{"formula": "LaNi2Sn", "sg": "R-3m, no. 166", "xc": "DFT (PBEsol)", "ΔHf [eV atom⁻¹]": -0.5}
{"formula": "CaTiIr2", "sg": "P4/mmm, no. 123", "xc": "MACE-MPA-0 (machine-learned potential)", "ΔHf [eV atom⁻¹]": -0.6}
{"formula": "MgB2C2", "sg": "Pnnm, no. 58", "xc": "r2SCAN+rVV10", "remark": "doubtful: it includes the strain energy of another functional's geometry", "ΔHf [eV atom⁻¹]": -0.3}
{"formula": "Sr3Ga2As4", "sg": "C2/c, no. 15", "xc": "DFT (PBEsol)", "ΔHf [eV atom⁻¹]": -0.9}
{"formula": "Cu2GeSSe2", "sg": "Imm2, no. 44", "xc": "HSE06 hybrid DFT", "ΔHf [eV atom⁻¹]": -0.4}
{"formula": "Ca2Mg3Pd", "sg": "R-3m", "xc": "r2SCAN meta-GGA", "ΔHf [eV atom⁻¹]": -0.3}
{"formula": "Mg2AuCu", "sg": "P4/mmm", "xc": "DFT (PBEsol)", "ΔHf [eV atom⁻¹]": -0.3}
{"formula": "NiAuIn4", "sg": "P4/mmm, no. 123", "xc": "PET-OMat-S (machine-learned potential)", "ΔHf [eV atom⁻¹]": -0.2}
{"formula": "LaRhNiGa2", "sg": "I-4m2, no. 119", "xc": "DFT (PBEsol)", "ΔHf [eV atom⁻¹]": -0.7}
{"formula": "InGa2", "sg": "Fd-3m, no. 227", "xc": "HSE06 hybrid DFT", "remark": "doubtful: it includes the strain energy of another functional's geometry", "ΔHf [eV atom⁻¹]": 0.1}
{"formula": "CsIO3", "sg": "R3m", "xc": "RPA@r2SCAN", "ΔHf [eV atom⁻¹]": -1.1, "experimental value": "CsIO3 (cubic, Pm-3m): formation enthalpy -547 kJ/mol"}
{"formula": "Ta2TiIr", "sg": "Fm-3m", "xc": "r2SCAN+SOC", "ΔHf [eV atom⁻¹]": -0.4}